Q: What does HSE12s give for Hg3Cd3SSe5 in P3m1?
A: The calculated smallest direct gap is 0.648 eV.

Task: estimate the r2SCAN meta-GGA result for BaZrF6 in Fm-3m.
Answer: calculated smallest direct gap 7.755 eV

Q: What does WC give for germanium(IV) sulfide (GeS₂) in I-42d, no. 122 (-1.5% uniaxial strain along [001])?
A: The calculated smallest direct gap is 2.736 eV.

Task: estimate the HSE06 hybrid DFT result for In₂CrO₆ in I-42m, no. 121.
Answer: calculated smallest direct gap 3.499 eV

Q: What does HSE06+D3 give for C2H6Se6 in P21/c (-1% uniaxial strain along [010])?
A: The calculated smallest direct gap is 1.412 eV, the strain energy is 0.091 meV atom⁻¹ and the axial stress under uniaxial loading (tensile positive) is -0.022 GPa.

Task: estimate the GLLB-SC result for indium monoxide (InO) in P4₁2₁2, no. 92.
Answer: calculated smallest direct gap 4.271 eV

Q: What does LAK give for C4H5N3Se in P-1 (at 1.5 GPa)?
A: The calculated smallest direct gap is 3.692 eV.

Task: estimate the DFT (PBEsol) result for Zr₆MoWN₁₂ in Cm, no. 8 (+1% uniaxial strain along [010]).
Answer: calculated smallest direct gap 1.640 eV

Task: estimate the HISS result for CaCdAs in C2/m, no. 12.
Answer: calculated smallest direct gap 1.922 eV and harmonic mean of the directional hole effective masses 0.550 m0

Q: What does DFT-LDA give for 4H-ZnS in P63mc (-0.5% biaxial strain in the (11-20) plane)?
A: The calculated smallest direct gap is 1.877 eV.
In experiments on unstrained ZnS (4H, P63mc), the band gap is 3.85 eV.

Q: What does DFT-LDA give for 2H-barium nickelate (-1% biaxial strain in the (0001) plane)?
A: The calculated smallest direct gap is 1.087 eV.

Q: What does DD-PBE0 give for Mg₄ZnCdO₆ in C2, no. 5?
A: The calculated smallest direct gap is 4.696 eV and the median energy of optical transitions is 12.70 eV.